Computed values

gaseous SnMe(SiH3), name: methyl(silyl)tin
functional: ωB97M-V without VV10//ωB97X-D3(BJ)
remark: not checked against measurements
mean electronic polarisability at zero frequency: 14.2 Å3

gaseous ZnMe(SiH3), name: methyl(silyl)zinc
functional: ωB97M-V without VV10//ωB97X-D3(BJ)
remark: not checked against measurements
mean electronic polarisability at zero frequency: 10.9 Å3

gaseous TaF3(OH), name: trifluoro(hydroxo)tantalum
functional: ωB97M-V without VV10//ωB97X-D3(BJ)
remark: not checked against measurements
mean electronic polarisability at zero frequency: 6.81 Å3

gaseous AlMe(O2CH), name: (formato)(methyl)aluminium
functional: ωB97M-V without VV10//ωB97X-D3(BJ)
remark: not checked against measurements
mean electronic polarisability at zero frequency: 9.89 Å3

gaseous AuO, name: gold monoxide
functional: ωB97M-V without VV10//ωB97X-D3(BJ)
remark: not checked against measurements
mean electronic polarisability at zero frequency: 5.32 Å3

gaseous SiH2(NMe3), name: dihydrido(trimethylamine)silicon
functional: ωB97M-V without VV10//ωB97X-D3(BJ)
remark: not checked against measurements
mean electronic polarisability at zero frequency: 12.9 Å3

gaseous VO(OiPr)3, name: triisopropoxooxovanadium
functional: ωB97M-V without VV10//ωB97X-D3(BJ)
remark: not checked against measurements
mean electronic polarisability at zero frequency: 24.4 Å3

gaseous Bi(NMe2), name: (dimethylamido)bismuth
functional: ωB97M-V without VV10//ωB97X-D3(BJ)
remark: not checked against measurements; a ground state's spin is unsure
mean electronic polarisability at zero frequency: 13.2 Å3

gaseous AlMe2(O2CH), name: (formato)dimethylaluminium
functional: ωB97M-V without VV10//ωB97X-D3(BJ)
remark: not checked against measurements
mean electronic polarisability at zero frequency: 9.82 Å3

gaseous ZnH, name: zinc monohydride
functional: ωB97M-V without VV10//ωB97X-D3(BJ)
remark: not checked against measurements
mean electronic polarisability at zero frequency: 6.04 Å3

gaseous SbMe2(iPr), name: isopropyldimethylantimony
functional: ωB97M-V without VV10//ωB97X-D3(BJ)
remark: not checked against measurements
mean electronic polarisability at zero frequency: 16.4 Å3

gaseous Rh(allyl)3, name: tris(allyl)rhodium
functional: ωB97M-V without VV10//ωB97X-D3(BJ)
remark: not checked against measurements
mean electronic polarisability at zero frequency: 21.5 Å3

gaseous [CuI]2, name: copper monoiodide dimer
functional: ωB97M-V without VV10//ωB97X-D3(BJ)
remark: not checked against measurements
mean electronic polarisability at zero frequency: 16.4 Å3

gaseous SbMe2(NHMe), name: dimethyl(methylamido)antimony
functional: ωB97M-V without VV10//ωB97X-D3(BJ)
remark: not checked against measurements
mean electronic polarisability at zero frequency: 13.6 Å3

gaseous Ti(OEt)3, name: triethoxotitanium
functional: ωB97M-V without VV10//ωB97X-D3(BJ)
remark: not checked against measurements
mean electronic polarisability at zero frequency: 19.4 Å3

gaseous SbHF, name: fluorohydridoantimony
functional: ωB97M-V without VV10//ωB97X-D3(BJ)
remark: not checked against measurements
mean electronic polarisability at zero frequency: 6.28 Å3

gaseous Te(OMe), name: methoxotellurium
functional: ωB97M-V without VV10//ωB97X-D3(BJ)
remark: not checked against measurements
mean electronic polarisability at zero frequency: 8.71 Å3

gaseous Zn(OH)(iPr-amd), name: (N,N'-diisopropylacetamidinato)(hydroxo)zinc
functional: ωB97M-V without VV10//ωB97X-D3(BJ)
remark: not checked against measurements
mean electronic polarisability at zero frequency: 21.5 Å3

gaseous HfH2F2, name: difluorodihydridohafnium
functional: ωB97M-V without VV10//ωB97X-D3(BJ)
remark: not checked against measurements
mean electronic polarisability at zero frequency: 6.18 Å3

gaseous B(SiMe3)Cl2, name: dichloro(trimethylsilyl)borane
functional: ωB97M-V without VV10//ωB97X-D3(BJ)
remark: not checked against measurements
mean electronic polarisability at zero frequency: 15.8 Å3

gaseous TaOCl2, name: dichlorooxotantalum
functional: ωB97M-V without VV10//ωB97X-D3(BJ)
remark: not checked against measurements
mean electronic polarisability at zero frequency: 10.4 Å3

gaseous PtMe3, name: trimethylplatinum
functional: ωB97M-V without VV10//ωB97X-D3(BJ)
remark: not checked against measurements
mean electronic polarisability at zero frequency: 12.7 Å3

gaseous MoF(NH2), name: amidofluoromolybdenum
functional: ωB97M-V without VV10//ωB97X-D3(BJ)
remark: not checked against measurements
mean electronic polarisability at zero frequency: 8.53 Å3

gaseous OsCl4, name: osmium tetrachloride
functional: ωB97M-V without VV10//ωB97X-D3(BJ)
remark: not checked against measurements; a ground state's spin is unsure
mean electronic polarisability at zero frequency: 15.5 Å3

gaseous GeCl3(OAc), name: (acetato)trichlorogermane
functional: ωB97M-V without VV10//ωB97X-D3(BJ)
remark: not checked against measurements
mean electronic polarisability at zero frequency: 14.8 Å3

gaseous GaF2Cl, name: chlorodifluorogallium
functional: ωB97M-V without VV10//ωB97X-D3(BJ)
remark: not checked against measurements
mean electronic polarisability at zero frequency: 5.74 Å3

gaseous AlMe(OAc), name: (acetato)(methyl)aluminium
functional: ωB97M-V without VV10//ωB97X-D3(BJ)
remark: not checked against measurements
mean electronic polarisability at zero frequency: 12.0 Å3

gaseous MoCpMe(CO)3, name: tricarbonyl(cyclopentadienyl)(methyl)molybdenum
functional: ωB97M-V without VV10//ωB97X-D3(BJ)
remark: not checked against measurements
mean electronic polarisability at zero frequency: 22.3 Å3

gaseous HfCl3(OiPr), name: trichloro(isopropoxo)hafnium
functional: ωB97M-V without VV10//ωB97X-D3(BJ)
remark: not checked against measurements
mean electronic polarisability at zero frequency: 18.2 Å3

gaseous Rh(SiH3)(CO), name: carbonyl(silyl)rhodium
functional: ωB97M-V without VV10//ωB97X-D3(BJ)
remark: not checked against measurements
mean electronic polarisability at zero frequency: 11.7 Å3

gaseous SnCl(OH), name: chloro(hydroxo)tin
functional: ωB97M-V without VV10//ωB97X-D3(BJ)
remark: not checked against measurements
mean electronic polarisability at zero frequency: 8.82 Å3

gaseous RhBr3, name: rhodium tribromide
functional: ωB97M-V without VV10//ωB97X-D3(BJ)
remark: not checked against measurements; a ground state's spin is unsure
mean electronic polarisability at zero frequency: 15.9 Å3